First-principles data

PBEsol gives the band of the O-H stretch of weakly hydrogen-bonded OH bonded to Si (the lower in wavenumber of 2 such; one mode per cell) at the reacting site before the step O-H* + RuCp2 → O-Ru(C5H5)* + CpH on α-cristobalite SiO2(101) with 4.9 single silanols per nm² (1.6 nm² cell) (remark: not checked against measurements) an infrared intensity per cell for polarization perpendicular to the surface of 15 km/mol.
PBEsol gives the band of the symmetric N-C stretch of CH2 bonded to C and N (mixed with the C-C stretch of CH3 bonded to C; rock of CH3 bonded to C; the higher in wavenumber of 2 such; one mode per cell) at the reacting site after the step Si-H* + Hf(NEt2)4 → Si-Hf(NEt2)3* + HNEt2 on (2×1)-reconstructed Si(100) surface with each dimer atom capped by a single H (1.2 nm² cell) (remark: not checked against measurements; the product may have lower forms; rough, from few k-points) an in-plane IR intensity per cell (x + y) of 49 km/mol.
rev-vdW-DF2 predicts that the band of the rock of CH3 bonded to Si (the higher in wavenumber of 2 such; 3 modes per cell) at the reacting site after the step SiMe3(NMe2) → SiMe3* + NMe2* on bare Cu(110) (1.1 nm² cell) (remark: not checked against measurements; the product may have lower forms) has an infrared intensity per cell for polarization perpendicular to the surface of 51 km/mol.
PBEsol gives the band of the scissor of BH2 bonded to B and N (2 modes per cell) at the reacting site after the step N-H* + B2H6 → N-B2H5* + H2 on β-Si3N4(0001) with 6.0 NH2/nm² and 6.0 NH/nm² (1.5 nm² cell) (remark: not checked against measurements; the product may have lower forms; rough, from few k-points) an in-plane IR intensity per cell (x + y) of 69 km/mol.
r2SCAN+rVV10 gives the band of the Ru-O stretch of O bonded to C and three Ru (2 modes per cell) at the reacting site after the step MeOH → OMe* + H* (MeOH dissociates at a bond to H) on Ru(0001), with a quarter layer of O in hcp hollows (2×2) (1.0 nm² cell) (remark: not checked against measurements; the product may have lower forms) an infrared intensity per cell for polarization perpendicular to the surface of 1.3 km/mol.